Simulation summary

Eu$_3$OsO$_7$ [#63] | DFT-HSE06 | computed bandgap energy 1.62 eV
In2CrVO6 [R3] | DFT-HSE06 | computed bandgap energy 2.54 eV
Y$_4$InSi [#11] | DFT-r2SCAN | In atomic magnetic moment μ(In) -0.03 μ_B
Ba$_2$AgTe$_4$ [#115] | r²SCAN+rVV10 | minimum Ag–Te interatomic distance 2.81 angstrom | Te–Te nearest-neighbor distance 3.26 angstrom | minimum Ba–Te interatomic distance 3.45 angstrom
LaAu$_6$ [#15] | DFT-r2SCAN | La 5d projected DOS at the Fermi level (states/eV per La atom) 0.75 | La 4f projected DOS at the Fermi level (states/eV per La atom) 0.090 | Au 5d projected DOS at the Fermi level (states/eV per Au atom) 0.074
TiRh$_4$Zn$_2$In [#123] | DFT-r2SCAN | 11 component of the elastic stiffness tensor in Voigt notation 318 GPa | 12 component of the elastic stiffness tensor in Voigt notation 114 GPa | 13 component of the elastic stiffness tensor in Voigt notation 157 GPa | 33 component of the elastic stiffness tensor in Voigt notation 271 GPa | 44 component of the elastic stiffness tensor in Voigt notation 103 GPa | 66 component of the elastic stiffness tensor in Voigt notation 72.3 GPa
PrAgOSe [#129] | r²SCAN shifted to the HSE06 gap | RI at 589 nm (polarization ⊥ c) 2.88 | refractive index along the c axis at 589 nm 2.77
HfRu$_2$RhB [#123] | DFT-r2SCAN | mean Bader basin volume V$_{Bader}$ of Hf 12.7 Å^3 | mean Bader basin volume V$_{Bader}$ of Ru 16.5 Å^3 | mean Bader basin volume V$_{Bader}$ of Rh 16.5 Å^3 | mean Bader basin volume V$_{Bader}$ of B 6.1 Å^3